{"formula": "bare Rh(111)", "case": "S atom (bonded to 2 O, and to 2 Rh of the surface) of intact adsorbed SO2, coverage 1.01 per nm²", "xc": "r²SCAN on r²SCAN+rVV10 geometries", "ground-state q_Bader(S) [e]": 1.92, "QTAIM charge of S in the presence of the core hole, including the hole's charge [e]": 1.35, "core-hole-induced increase in the adsorbate's Bader electron count (overestimates CT)": 1.00}
{"formula": "reaction Ti(CH3)2Cp2* → Ti(CH3)2(Cp)* + (Cp)* on Si-terminated C54-TiSi2(111)", "xc": "rev-vdW-DF2", "remark": "this method missed its lab check; a much lower path may exist; DFT didn't follow the whole path", "activation energy (E_a) relative to the adsorbed reactant state [eV]": 1.14, "transition-state energy relative to the gas-phase reactant [eV]": 0.47}
{"formula": "Σ11 (441)/(-2-25)[1-10] asymmetric tilt grain boundary in CsCl-type RhAl", "xc": "RPBE", "remark": "not checked against measurements", "GB energy [J/m²]": 1.372}
{"formula": "free pair of neutral iron and silver atoms", "case": "lowest electronic state found, positive if the Ag end is positive", "xc": "scalar-relativistic r²SCAN", "μ at 0.3 Å separation [D]": 1.01, "μ at 0.35 Å separation [D]": 2.31, "μ at 0.4 Å separation [D]": 2.32, "μ at 0.45 Å separation [D]": 2.65, "μ at 0.5 Å separation [D]": 0.93, "μ at 0.6 Å separation [D]": 0.26}
{"formula": "the first transition state in the aqueous oxidation of the Ge-Si bond of Ge(SiH3)(OH)2-SiH3 (a cluster model of SiGe) by H2SO5", "case": "3 further explicit waters, etchant at 1 mol/L, its parts already together, multistep oxidation; at this point: Ge-O forms and H transfer", "xc": "ωB97M-V/SMD//B3LYP-D4", "WBI of the Ge–Si bond to the leaving group": 0.93, "intrinsic atomic orbital (IAO) charge on the Ge center [e]": 0.82, "IAO atomic charge on the departing Si atom [e]": 0.43, "forming-bond Ge–O Wiberg index": 0.35}
{"formula": "an isolated pair of neutral Y and W atoms", "case": "lowest electronic state found, relative to the separate atoms", "xc": "scalar-relativistic ωB97M-V", "remark": "not checked against measurements", "interaction energy ΔE_int at 0.35 Å [eV]": 9739.3, "interaction energy ΔE_int at 0.4 Å [eV]": 6687.3, "interaction energy ΔE_int at 0.45 Å [eV]": 4704.5, "interaction energy ΔE_int at 0.5 Å [eV]": 3332.3, "interaction energy ΔE_int at 0.6 Å [eV]": 1747.2, "interaction energy ΔE_int at 0.7 Å [eV]": 994.1}
{"formula": "hexagonal TaB2", "sg": "P6/mmm", "case": "Cu hopping between interstitial positions", "xc": "DFT (r2SCAN)", "QTAIM (Bader) net atomic charge of Cu at the saddle point [e]": -0.27, "magnetic moment of Cu at the transition state [μB]": 0.0, "defect relaxation volume in the saddle-point configuration [Å^3]": 19.5, "nearest copper-boron distance at the transition state [angstrom]": 1.87, "nearest copper-tantalum distance at the transition state [angstrom]": 2.17}
{"formula": "gaseous ZrCp(OH)", "case": "name: (cyclopentadienyl)(hydroxo)zirconium", "xc": "B2GP-PLYP-D3(BJ)//ωB97X-D3(BJ)", "remark": "the singlet is spin-contaminated, so the true gap is probably about twice this", "singlet energy relative to the triplet (without ZPE) [eV]": 0.14}
{"formula": "Ti-doped t-Hf0.5Zr0.5O2 (P42/nmc, 6.25% Ti on cation sites)", "case": "clamped to the polar phase's (111) plane at +3% biaxial strain, in its own lowest orientation, one quasi-random Hf15Zr15Ti2O64 cell", "xc": "DFT-PBEsol", "remark": "not checked against measurements; the tetragonal cell is distorted, and is tetragonal only on average", "average ion-clamped dielectric constant ε_∞": 5.33}
{"formula": "methyl-terminated amorphous SiO2 with residual OH (2.8 Si-CH3 and 1.4 OH per nm²), a model of SiOCH", "case": "methylsilane adsorbed, 1.45 nm² cell", "xc": "optB88-vdW//r²SCAN+rVV10", "remark": "not checked against measurements; one patch of a glass that a learned potential made; the slab may have a lower form", "molecular ΔE_ads (negative for binding) [eV]": -0.57}
{"formula": "Ru(acac)3 adsorbed on 4H-SiC(0001), with one OH on each top Si atom", "case": "coverage 0.56 per nm², intact", "xc": "rev-vdW-DF2//r²SCAN+rVV10", "remark": "not checked against measurements; an idealized termination", "adsorption energy E_ads (negative = exothermic) [eV]": -0.57}
{"formula": "Si0.5Ge0.5(100)-(2×1), with one H on each dimer atom", "case": "etch step (*Ge)2(*SiH)GeH + HF(g) → (*Ge)2(*SiH)GeF + H2(g) (HF replacing H), 1.22 nm² cell", "xc": "r²SCAN+rVV10", "remark": "one random arrangement of the alloy", "interatomic Ge-F distance in the activated complex (bond made by the reaction) [angstrom]": 2.16, "H-H distance at the transition state (a bond that the reaction forms) [Å]": 0.90, "r(F-H) at the TS, bond broken [angstrom]": 1.34, "r(Ge-H) at the TS, bond broken [angstrom]": 1.89, "lower limit of the imaginary vibrational frequency at the transition state [cm-1]": 959}
{"formula": "gaseous LuF2", "case": "name: lutetium difluoride", "xc": "r²SCAN-D4//ωB97X-D3(BJ)", "remark": "not checked against measurements", "vertical ionization potential [eV]": 7.12, "adiabatic ionisation energy [eV]": 6.99, "VEA [eV]": 1.20, "adiabatic electron affinity (EA_a) [eV]": 1.22, "vertical detachment energy (VDE) of the anion [eV]": 1.29}
{"formula": "polar orthorhombic (Pca21) HfO2 with Lu on 3.12% of the cation sites and Nb on 3.12% of the cation sites", "case": "stress-free, one quasi-random Hf30LuNbO64 cell, single domain, axis 1 the long one and 3 along the polarization as counted from fluorite", "xc": "hybrid DFT (HSE06)", "remark": "not checked against measurements", "C44 [GPa]": 98, "C55 [GPa]": 89, "C66 [GPa]": 133}
{"formula": "second saddle point on the path by which HF and H3O⁺ together cleave the Si–O bond of the SiO2 model compound Si(OSiH3)2F-OSiH3 in water", "case": "3 further explicit waters, etchant at 1 mol/L, its parts already together, associative path; at this point: H transfer", "xc": "ωB97M-V/SMD//B3LYP-D4", "WBI of the Si–O bond to the leaving group": 0.48, "intrinsic atomic orbital (IAO) charge on the Si center [e]": 1.95, "IAO atomic charge on the departing O atom [e]": -0.93}
{"formula": "Cl on O's site in amorphous InGaZnO4", "case": "at an O site originally bonded to In at 2.06 Å, Zn at 2.16 Å, In at 2.21 Å, In at 2.24 Å", "xc": "DFT (r2SCAN)", "remark": "a learned potential made the glass; not checked against measurements; one site in one model; in a larger cell the conduction band may take its electrons; the ion has left its site, so it's more like an interstitial near a neutral vacancy; includes a lasting rearrangement of the glass", "trap depth E_c − E_t (1+/1−) [eV]": -0.64}
{"formula": "free pair of neutral lithium and zirconium atoms", "case": "lowest electronic state found, classical scattering by the repulsive part of the potential, by centre-of-mass energy", "xc": "scalar-relativistic CCSD(T)", "remark": "not checked against measurements", "momentum-transfer cross section at 100 eV [Å²]": 2.05, "momentum-transfer cross section at 300 eV [Å²]": 1.03, "momentum-transfer cross section at 1000 eV [Å²]": 0.434, "momentum-transfer cross section at 3000 eV [Å²]": 0.160}
{"formula": "HO2⁻-mediated Si–H bond oxidation of the SiGe model cluster Si(GeH3)2(SiH3)–H in aqueous solution", "case": "3 further explicit waters, etchant at 1 mol/L, multistep oxidation", "xc": "ωB97M-V/SMD//B3LYP-D4", "remark": "this method missed its lab check; probably too high, as this functional overestimates saddles with a long O-O bond", "electronic energy of the second transition state relative to the separated reactants (H-O forms, Si-H breaks and O-O breaks) [kJ/mol]": 42.9}
{"formula": "MFM capacitor at V = 0 (film: Pca21 Hf0.5Zr0.5O2 (001), both electrodes: TaC (111) with Ta termination)", "case": "8 cation planes thick, ordered alloy, rock-salt TaC strained to fit the film, abrupt single-domain model, polarization counted from cubic fluorite", "xc": "HSE06 band edges on the r²SCAN+rVV10 line-up", "remark": "this method missed its lab check", "electron injection barrier at the electrode from which the polarization points away [eV]": 1.51, "electron barrier height for polarization directed toward the interface [eV]": 2.09, "p-type SBH (polarization away from the interface) [eV]": 4.28, "hole barrier Φ_h at the interface with positive bound polarization charge [eV]": 3.70}
{"formula": "bare Cu(111) versus amorphous Ta2O5 with 4.7 OH per nm²", "case": "initial uptake of tetrakis(tert-butoxo)hafnium with no inhibitor, precursor at 10 Pa", "xc": "transition-state theory on optB88-vdW//r²SCAN+rVV10 (no better than guessing on published processes)", "remark": "r2SCAN+rVV10 missed its lab check on sticking probabilities; first steps on ideal surfaces, not a film's selectivity; one patch of a glass that a learned potential made; the limits are for a further step that takes 1 s or no time; the slab has a lower form; this approach missed its lab check on selectivity; uptake on Ta2O5 may be too high", "lower limit of the common logarithm of the Cu(111)-to-Ta2O5 uptake-rate ratio at 250 °C": -4.0, "lower limit of the common logarithm of the Cu(111)-to-Ta2O5 uptake-rate ratio at 350 °C": -6.5, "upper estimate of log10 of the uptake rate on Cu(111) relative to Ta2O5 at 250 °C": -1.0, "upper estimate of log10 of the uptake rate on Cu(111) relative to Ta2O5 at 350 °C": -2.1}
{"formula": "Mo(110) (clean surface)", "case": "F atom (bonded to 3 Mo of the surface) of adsorbed atomic F, coverage 0.89 per nm²", "xc": "PBEsol ΔSCF on r²SCAN+rVV10 geometries", "remark": "its lab check passed, but had no case like this", "F 1s core-electron binding energy (CEBE) from E_F on a scale anchored to one measured line [eV]": 684.72}
{"formula": "C-type Dy2O3", "case": "C incorporated on the O sublattice (CO), with the pure elements as reservoirs", "xc": "r²SCAN with HSE06 band edges", "remark": "the guest's 4f shell is frozen; not checked against measurements", "defect formation enthalpy with the Fermi energy at midgap [eV]": 8.75, "thermodynamically stable charge state at E_F = E_VBM + E_g/2 [e]": 2}
{"formula": "gaseous SnH2(OH2)", "case": "name: aquadihydridotin", "xc": "ωB97M-V//ωB97X-D3(BJ)", "Sn-centred 5p character of the orbital holding the additional electron in the fragmented anion [%]": 100, "rms radius of the added electron's orbital after fragmentation of the anion [angstrom]": 2.1}
{"formula": "bare Ru(0001) slab", "case": "reaction HfCpCl3 → Hf(C5H5)Cl2* + Cl* (HfCpCl3 = trichloro(cyclopentadienyl)hafnium) at a full inhibitor layer of acetylacetone (enol) (bound by Hacac → C5H7O2* + ½ H2; 2.5 per nm²), 1.57 nm² cell", "xc": "r²SCAN+rVV10", "remark": "the inhibitors move aside, over an unknown barrier", "Hf–Cl distance of the forming or breaking bond in the activated complex [angstrom]": 3.10, "Hf–Ru distance of the forming or breaking bond in the activated complex [angstrom]": 2.81, "Cl–Ru distance of the forming or breaking bond in the activated complex [angstrom]": 2.44}